Simulation summary

| Formula | Space group | Theory | Formation energy from the elements [eV atom⁻¹] |
|---|---|---|---|
| cubic ZrCu4Ag | F-43m | r2SCAN | -0.16 |
| tetragonal SrBi2O2F4 | I4/mmm | PBEsol | -2.55 |
| orthorhombic KNaTa2O5F2 | Ima2 | r2SCAN | -3.08 |
| Tl2PdS2 | Pbam | r2SCAN+rVV10 | -0.43 |